{"formula": "Mg2SnGe5Se12", "sg": "P312", "xc": "DFT-r2SCAN", "ρ [g/cc]": 4.80, "ΔE vs. competing phases [meV per atom]": 36, "E_coh per atom [eV/atom]": 3.34}
{"formula": "SrZr4N6", "sg": "Cmcm", "case": "(130) slab", "xc": "DFT-r2SCAN", "VBM depth below vacuum [eV]": 3.6}
{"formula": "zinc tin diphosphide", "sg": "Pmc21", "xc": "DFT-r2SCAN", "cell volume per atom [Å³/atom]": 23}
{"formula": "rock-salt magnesium monosulfide", "sg": "Fm-3m", "xc": "r2SCAN+rVV10", "magnetization M [μ_B/atom]": 0.0}
{"formula": "LiMg2Al2PTe4", "sg": "P21/c", "xc": "DFT-r2SCAN", "ρ [g/cc]": 3.66, "ΔE vs. competing phases [meV per atom]": 84, "E_coh per atom [eV/atom]": 3.30}
{"formula": "Ba6Hf3O10(O2)2", "sg": "C2/c", "xc": "r2SCAN+rVV10", "bulk modulus B_0 [GPa]": 124}
{"formula": "Ba3CaMgSi2N6", "sg": "P-1", "xc": "DFT-r2SCAN", "ρ [g/cc]": 4.72, "ΔE vs. competing phases [meV per atom]": 23, "E_coh per atom [eV/atom]": 4.87}
{"formula": "Rb7LiHf22Te48", "sg": "P1", "xc": "r2SCAN+rVV10", "G [GPa]": 17, "E-modulus [GPa]": 42}
{"formula": "beryllium aluminium oxide", "sg": "Fd-3m", "experiment": "BeAl2O4 (chrysoberyl): bulk modulus 242 GPa (single crystal, isothermal, K' assumed 4, diamond anvil cell XRD)", "xc": "DFT-r2SCAN", "bulk modulus B_0 [GPa]": 226}
{"formula": "ThRuInH2", "sg": "P63/mmc", "xc": "DFT-PBEsol", "ρ [g/cc]": 10.27, "DOS at the Fermi level [per eV per atom]": 0.42}
{"formula": "Ba2ZrNbO6", "sg": "R-3m", "case": "neutral Zr vacancy, Zr-rich", "xc": "DFT-r2SCAN", "E_f [eV]": 1.1}
{"formula": "Fe2Cr3O12", "sg": "P-1", "case": "(01-1) slab", "xc": "r2SCAN+U", "surface formation energy [J m-2]": 0.3}
{"formula": "NaCa3GdPd11O16", "sg": "Cm", "xc": "DFT-r2SCAN", "remark": "the magnetic order is undecided", "magnetization M [μ_B/atom]": 0.2}
{"formula": "NdOsGeSi2", "sg": "I4mm", "case": "(100) surface", "xc": "DFT-r2SCAN", "surface formation energy [J m-2]": 1.4}
{"formula": "(CO2)(PF5)2", "sg": "R-3m", "xc": "r2SCAN+rVV10", "cell volume per atom [Å³/atom]": 13}
{"formula": "RbBa2Sr2Ca2H5S4", "sg": "Ccce", "xc": "DD-RSH-CAM with spin-orbit coupling", "theoretical electronic band gap [eV]": 4.2}